Simulation summary

According to r2SCAN+rVV10, the band of the antisymmetric W-F stretch of F bonded to Mo and W (2 modes per cell) at the reacting site before the step WF5* → WF4* + F* (earlier: WF6 dissociates at its bond to F) on bare Mo(110) (1.1 nm² cell) has an average length of the bonds undergoing the stretching vibration of 1.976 Å and a Cartesian force constant of the bonded pair projected onto the bond axis of 12.9 eV/Å².

At the r2SCAN+rVV10 level, the band of the Si-N stretch of N bonded to two C, Hf and Si (one mode per cell) at the reacting site after the step HfCp(NMe2)3 → Hf(C5H5)(NMe2)2* + NMe2* on p(2×2) asymmetric-dimer phase of bare Si(100) (1.2 nm² per periodic cell) (remark: the product may have lower forms) shows an average length of the bonds undergoing the stretching vibration of 1.869 Å, a Cartesian force constant of the bonded pair projected onto the bond axis of 8.5 eV/Å² and a relative contribution of the named vibration to the band of 54 %.